First-principles data

| crystal | symmetry | functional | surface formation energy [J m-2] |
|---|---|---|---|
| cubic ordered BaHf0.5Ti0.5O3 (1 1 0) | Fm-3m, #225 | DFT (r2SCAN) | 1.32 |